Simulation summary

## TiSiO4 (No. 82)
rigid-ion Morse (force field) results
atomic volume: 20 Å3/atom

## ordered GaP0.8As0.2 (No. 160), +1.6% uniaxial strain along [1-100]
DFT-PBEsol results
a-axis lattice constant: 3.919 Å
lattice parameter c: 47.35 Å
mass density: 4.376 g/cm3
average distance from each atom to its closest neighbor: 2.363 Å
minimum distance from Ga to its nearest neighbors: 2.352 Å
distance from gallium to the furthest atom in its first coordination sphere: 2.444 Å

## CdMn2O3 (No. 12), spins ferromagnetic
AM05 results
net magnetization: 1.7 μB per atom

## ZrSiN2O (Cc)
DFT-r2SCAN results
remark: doubtful
hole effective mass (harmonic mean over directions): 2.028 mₑ

## ScAlO3 (No. 155)
DFT-r2SCAN results
elastic stiffness constant C33: 339.3 GPa
elastic stiffness constant C44: 108.0 GPa
ν_H: 0.281
isotropic aggregate V_P: 9.644 km s⁻¹
transverse wave speed c_T in a polycrystalline solid: 5.323 km s⁻¹
elastic Debye temperature θ_D: 818.0 K
measured: ScAlO3 (Pnma): longitudinal speed of sound = 9.25 km/s (polycrystal, bulk density 4.15 g/cm3), transverse speed of sound = 4.86 km/s (polycrystal, bulk density 4.15 g/cm3)

## PbGe7 (Pmm2)
LAK results
density of states within about 0.2 eV of the Fermi energy: 0.020 states/eV per atom

## TaNbO5 (P21/m), -0.8% biaxial strain in the (001) plane
DFT-PBEsol results
hole effective mass (harmonic mean over directions): 2.438 mₑ

## ordered Hf0.4Zr0.6O2 (No. 139), +1.5% biaxial strain in the (001) plane
DFT-PBE results
hole effective mass (harmonic mean over directions): 0.711 mₑ
energy relative to the unstrained structure: 8.576 meV per atom
mean in-plane stress (negative in compression): 8.507 GPa

## Cs2Sc2SO3 (No. 166), on the lattice of Cs2Al2SO3
DFT-HSE06 results
calculated minimum direct band gap: 5.179 eV

## H2NbBiO6 (R-3)
DFT-PBE results
remark: doubtful: it includes the strain energy of another functional's geometry
formation energy: -1.2 eV/atom

## GeBi2Te4 (R3m)
optB88-vdW results
hole effective mass (harmonic mean over directions): 0.292 mₑ

## BaZnF4 (No. 166), at 5 GPa
DFT (LDA) results
calculated E_g: 4.1 eV